{"compound": "Ru(10-15) with adsorbed cyclo-C(CH2CH3)CH2CHCHCHCH", "method": "RPBE//rev-vdW-DF2", "remark": "the same calculation in rev-vdW-DF2 missed its lab check", "formation energy (against CH4(g) and H2(g)) [eV]": 7.62}
{"compound": "transition state of the gas-phase protolysis Ir(EtCp)(chd) + HCl → Ir(chd)Cl + EtCpH", "system": "singlet path; EtCpH: 1-ethylcyclopentadiene, chd: 1,3-cyclohexadiene", "method": "ωB97X-D3(BJ)", "Ir-C distance (breaking bond) [Å]": 2.21, "Ir-C Mayer bond order (breaking bond)": 1.81, "H-Cl distance (breaking bond) [Å]": 2.05, "H-Cl Mayer bond order (breaking bond)": 0.21, "Ir-Cl distance (forming bond) [Å]": 3.43, "Ir-Cl Mayer bond order (forming bond)": 0.18}
{"compound": "amorphous phase of In-Ga-Zn-O with 1:3:2 cation stoichiometry", "system": "O atom (bonded to 1 In, 2 Ga and 1 Zn; 2.41 Å from the defect) at an O vacancy holding two H (charge 0; as two H on metals; the missing O was bonded to 2 In and 1 Ga; nearest metals In at 1.8 Å, Ga at 1.8 Å, In at 2.3 Å, Ga at 3.1 Å and Ga at 3.2 Å)", "method": "HSE06 on r²SCAN geometries", "remark": "such values missed their lab check; a learned potential made the glass; the sign means little, as η is near 1", "quadrupole coupling C_Q of ¹⁷O [MHz]": -4.20}
{"compound": "amorphous phase of In-Ga-Zn-O with 1:3:6 cation stoichiometry", "system": "Zn atom (bonded to 4 O; 3.56 Å from the defect) at an O vacancy holding two H (charge +2; as one H on metal and a hydroxyl; the missing O was bonded to 1 In, 1 Ga and 1 Zn; nearest metals Ga at 2.1 Å, Zn at 2.5 Å, In at 2.7 Å, Zn at 3.3 Å and Ga at 3.5 Å)", "method": "r2SCAN", "remark": "such values missed their lab check; a learned potential made the glass", "quadrupole coupling C_Q of ⁶⁷Zn [MHz]": 22.0, "field-gradient asymmetry η": 0.56}
{"compound": "3C-SiC", "space_group": "F-43m", "system": "interstitial Cl, charge +1, no free-carrier scattering", "method": "r²SCAN + T-matrix and Boltzmann transport", "remark": "this method missed its lab check on dopants that give free carriers; the defect's scattering is probably a little low; may not be converged in the phonon mesh", "threshold defect concentration (lowering the lattice thermal conductivity at 300 K by 10%) [cm⁻³]": 3.8e+18, "threshold defect concentration (lowering the lattice thermal conductivity at 300 K by 50%) [cm⁻³]": 8.5e+19}
{"compound": "Si(100)-(2×1) with H-Si-Si-H surface dimers (one H per dimer atom)", "system": "reaction butanal → C4H8O(H)* (in which the surface's Si-H bond parts, with what it took from the surface in brackets), 1.18 nm² cell", "method": "r²SCAN+rVV10", "O-Si distance at the transition state (a bond that the reaction forms) [Å]": 2.17, "C-H distance at the transition state (a bond that the reaction forms) [Å]": 1.44, "Si-H distance at the transition state (a bond that the reaction breaks) [Å]": 1.62, "lower bound on the transition state's imaginary frequency [cm-1]": 536}
{"compound": "S substituting for Si at the metastable form of the coincidence interface of Si-terminated NiSi2(111) with N-terminated TiN(111)", "system": "substituting for Si 1.8 Å from the interface plane, one solute atom per 0.88 nm², matched at 7:12 surface cells, rotated by 10.9°, TiN strained by -2.8% and -2.8%", "method": "r2SCAN", "remark": "not checked against measurements; an idealized interface, with no sites tried inside the TiN; the clean interface may be only metastable; the solute relaxes over 1 Å off that site", "segregation energy from a substitutional site in bulk NiSi2 (negative if bound) [eV]": -0.93}
{"compound": "substitutional Cl on the O site in amorphous In-Zn-O (In:Zn = 1:2)", "system": "at an O site originally bonded to Zn at 1.88 Å, In at 2.03 Å, In at 2.05 Å", "method": "DD-PBE0", "remark": "a learned potential made the glass; not checked against measurements; one site in one model; includes a lasting rearrangement of the glass", "reaction energy of filling the O vacancy (negative if favourable) (from ½Cl2, charge 0 when empty and +1 when filled, Fermi level at the conduction band minimum) [eV]": -1.01, "reaction energy of filling the O vacancy (negative if favourable) (from ½Cl2, charge +2 when empty and +1 when filled, Fermi level at the conduction band minimum) [eV]": -2.67}
{"compound": "amorphous GaZnO_x (Ga/Zn = 2/1)", "system": "Zn atom (neighbours O at 1.95, 1.95, 1.99 and 2.03 Å; nearest metal Ga at 2.93 Å; 2.83 Å from the defect) at interstitial H (charge 0; as H on metal; nearest metals Zn at 1.8 Å, Zn at 1.9 Å, Zn at 2.8 Å, Zn at 3.1 Å and Ga at 3.3 Å)", "method": "HSE06 on r²SCAN geometries", "remark": "a learned potential made the glass; the isotropic part lacks core polarization; this form is never the stable one in HSE06", "isotropic ⁶⁷Zn hyperfine coupling [MHz]": -3.5, "principal ⁶⁷Zn hyperfine value (smallest in size) [MHz]": -3.2, "principal ⁶⁷Zn hyperfine value (middle in size) [MHz]": -3.5, "principal ⁶⁷Zn hyperfine value (largest in size) [MHz]": -3.8}
{"compound": "reaction H2O* + O* → 2 OH* on Si-terminated PtSi(011) (axes b < a < c)", "method": "RPBE//rev-vdW-DF2", "remark": "not checked against measurements; the surface itself rearranges", "reaction energy (each species adsorbed separately) [eV]": -2.12}
{"compound": "rutile TiO2", "system": "(111) film at +2% biaxial strain, space group C2", "method": "HSE06 on r²SCAN+rVV10 geometries", "remark": "not checked against measurements; functionals give different space groups", "calculated band gap [eV]": 3.44}
{"compound": "Ru(EtCp)2 adsorbed on Ru/Si-terminated CsCl-type RuSi(110)", "method": "RPBE//rev-vdW-DF2", "remark": "the same calculation in rev-vdW-DF2 missed its lab check", "adsorption energy (negative if bound) [eV]": 0.54, "formation energy (against Ru(s), CH4(g) and H2(g)) [eV]": 16.53}
{"compound": "amorphous phase of In-Ga-Zn-O with 10:1:1 cation stoichiometry", "system": "In atom (with a share of the trapped electrons; neighbours O at 2.11, 2.14, 2.26 and 2.27 Å; nearest metal In at 3.11 Å; 1.75 Å from the defect) at an O vacancy holding one H (charge -1; as H on metal; the missing O was bonded to 4 In; nearest metals In at 1.7 Å, In at 1.9 Å, In at 2.2 Å, In at 3.1 Å and In at 3.7 Å)", "method": "LAK ΔSCF on r²SCAN geometries", "remark": "not checked against measurements; a learned potential made the glass; it may ionize in a larger cell; metals trap two of the electrons, and in HSE06 such forms are almost never as stable as charge +1; without the cell's charged background, about 0.2 eV higher per unit of positive charge", "core-level In 3d binding-energy shift (relative to its element's mean in the defect-free film) [eV]": -0.68}
{"compound": "the gas-phase dissociative electron attachment e⁻ + InHCl → InH + Cl⁻", "method": "B2GP-PLYP-D3(BJ)//ωB97X-D3(BJ)", "remark": "not checked against measurements", "thermochemical threshold energy at 0 K [eV]": -0.85}
{"compound": "normal spinel magnesium aluminate", "system": "chromium at the magnesium position, with the pure elements as reservoirs", "method": "rev-vdW-DF2 with HSE06 band edges", "remark": "not checked against measurements", "formation energy with Fermi level in mid gap [eV]": 3.62, "most stable charge with Fermi level in mid gap [e]": 1}
{"compound": "4L WS2 (AbA/BcB/AbA/BcB)", "system": "sites lettered from the bottom, anions in capitals", "method": "rev-vdW-DF2", "remark": "not checked against measurements", "mean electrostatic potential at layer 2's atoms minus layer 1's (from the bottom) [mV]": -51.4, "mean electrostatic potential at layer 3's atoms minus layer 2's (from the bottom) [mV]": 59.9, "mean electrostatic potential at layer 4's atoms minus layer 3's (from the bottom) [mV]": -68.4}
{"compound": "rutile TiO2/ZrO2 (100) superlattice", "system": "5 and 1 cation planes in turn, stress-free, space group P2, the ideal rutile cell's axes, single domain at 0 K and fixed strain", "method": "PBEsol", "remark": "the same calculation in r2SCAN+rVV10 missed its lab check; the rutile cell can't hold a distortion that may lower it; functionals disagree on how polar it is; the cell is polar, so this may be a frozen ferroelectric's response; undoped rutile TiO2 comes out much too soft", "permittivity between fields of ±1 MV/cm (normal to the layers)": 101, "polarization induced by 1 MV/cm (normal to the layers) [μC/cm²]": 8.88, "energy density stored at 1 MV/cm (normal to the layers) [J/cm³]": 4.37}
{"compound": "amorphous In-Ga oxide (In:Ga = 1:1)", "system": "In atom (bonded to 6 O; 2.63 Å from the defect) at interstitial H (charge +1; as a hydroxyl; nearest metals Ga at 2.4 Å, Ga at 2.5 Å, In at 2.5 Å, In at 2.6 Å and Ga at 3.1 Å)", "method": "LAK on r²SCAN geometries", "remark": "such values missed their lab check, which had only other elements; a learned potential made the glass", "quadrupole coupling C_Q of ¹¹⁵In [MHz]": -247}
{"compound": "gaseous SnCl2(OMe2)", "system": "name: dichloro(dimethyl ether)tin", "method": "binary-encounter-Bethe (BEB) theory on Hartree-Fock orbitals with an ωB97M-V threshold", "remark": "not checked against measurements", "peak total electron-impact ionization cross section [Å²]": 17.1, "electron energy at the peak of the ionization cross section [eV]": 70}
{"compound": "gas-phase ligand exchange Cu(acac)2 + SiH2Cl2 → CuH(acac) + SiHCl2OC(CH3)(CHC(CH3)(O))", "system": "acac: acetylacetonate", "method": "PBE0-D3(BJ)//ωB97X-D3(BJ)", "remark": "not checked against measurements", "reaction enthalpy at 298 K [kJ/mol]": 76.4}
{"compound": "the gas-phase reaction V(OtBu)4 + H2O → V(OH)(OtBu)3 + tBuOH", "method": "transition-state theory on ωB97M-V//PBE0-D3(BJ)", "remark": "not checked against measurements; the barrier from the reactants' complex may be much higher", "log10 of the rate per molecule in s⁻¹ under 100 Pa of the co-reactant (200 °C)": -3.3, "log10 of the rate per molecule in s⁻¹ under 100 Pa of the co-reactant (300 °C)": -2.4, "log10 of the rate per molecule in s⁻¹ under 100 Pa of the co-reactant (400 °C)": -1.7}
{"compound": "(101) face of alpha-cristobalite SiO2 carrying 4.9 hydroxyls per square nanometre as single silanols", "system": "C atom (in C12H33N4Ti; bonded to 3 H and C; one of 4 alike) of reacted Ti(NEtMe)4 (turned into C12H33N4Ti (with H from the slab, on O)), coverage 0.61 per nm²", "method": "r²SCAN+rVV10", "remark": "other products may be lower", "bond length C-H [Å]": 1.09, "bond length C-C [Å]": 1.53, "height above the adsorbate-free surface's top heavy atom [Å]": 2.7}
{"compound": "bare β-Si3N4(0001)", "system": "etch step *NH2 + *NH → *N + NH3(g) (NH3 forming from NH2 and a neighbouring NH; once the site has reacted with 3 HCl), 1.50 nm² cell", "method": "transition-state theory on HSE06-D3(BJ)//r²SCAN+rVV10", "remark": "not checked against measurements; the initial surface may have a lower form; the products lie above the transition state; the surface is metastable, as it has a lower form", "log10 of the rate constant of crossing the barrier in s⁻¹ (25 °C)": -3.4, "log10 of the rate constant of crossing the barrier in s⁻¹ (250 °C)": 3.8, "log10 of the rate constant of crossing the barrier in s⁻¹ (600 °C)": 7.6}
{"compound": "bare amorphous HfO2", "system": "MoCl5 adsorbed on a full inhibitor layer of butanethiol (bound by BuSH → C4H9S* + H*; 0.8 per nm²), 1.19 nm² cell", "method": "HSE06-D3(BJ)//r²SCAN+rVV10", "remark": "not checked against measurements; includes a rearrangement of the surface; one patch of a glass that a learned potential made", "molecular adsorption energy (negative if bound) [eV]": -2.94}